gaseous SiH3(iPr), name: isopropylsilane / binary-encounter-Bethe (BEB) theory on G0W0 levels//ωB97X-D3(BJ) (remark: not checked against measurements) / total electron-impact ionization cross section at 100 eV 12.8 Å² / total electron-impact ionization cross section at 200 eV 9.85 Å² / total electron-impact ionization cross section at 500 eV 5.62 Å² / total electron-impact ionization cross section at 1000 eV 3.37 Å²
OH-terminated α-cristobalite SiO₂(101) with 4.9 single Si-OH groups per nm², band of the Si-O stretch of O bonded to Hf and Si (mixed with the Hf-O stretch of O bonded to Hf and Si; one mode per cell) at the reacting site after the step Hf-O-H* + ZrCl4 → Hf-O-ZrCl3* + HCl (earlier: HfCl4 binds at O-H and loses Cl as HCl, then H2O replaces the grafted group's Cl with OH, releasing HCl (three times)), 1.6 nm² surface cell / PBEsol (remark: not checked against measurements; the product may have lower forms) / infrared intensity (per cell, field normal to the surface) 210 km/mol
rutile TiO2 in P42/mnm, Mo on Ti's site, net spin 2 μB at charge 0 and 3 μB at charge -1, in a metastable form at charge 0 / r2SCAN (remark: depends on the cell's size; such values missed their lab check) / relaxation energy (charge 0, from the geometry of charge -1) 0.52 eV / Huang Rhys factor (charge 0, from the geometry of charge -1) 11 / effective phonon energy (charge 0, along the 0/-1 configuration coordinate) 33 meV / relaxation energy (charge -1, from the geometry of charge 0) 0.45 eV / Huang Rhys factor (charge -1, from the geometry of charge 0) 9.3 / effective phonon energy (charge -1, along the 0/-1 configuration coordinate) 30 meV
amorphous oxide of In and Ga in the atomic ratio 1:2, Ga atom (bonded to 4 O; 2.48 Å from the defect) at interstitial H (charge -1; as a hydroxyl; nearest metals Ga at 2.4 Å, Ga at 2.5 Å, Ga at 2.8 Å, In at 2.9 Å and In at 3.2 Å) / r2SCAN (remark: not checked against measurements; a learned potential made the glass; metals trap two of the electrons, and in HSE06 such forms are almost never as stable as charge +1; includes a lasting rearrangement of the glass; without the cell's charged background, about 0.2 eV higher per unit of positive charge; with the core hole its sign may differ) / initial-state Ga 1s binding-energy shift (relative to its element's mean in the defect-free film) -0.48 eV / initial-state Ga 1s binding-energy shift (relative to the same atom without the defect) -0.03 eV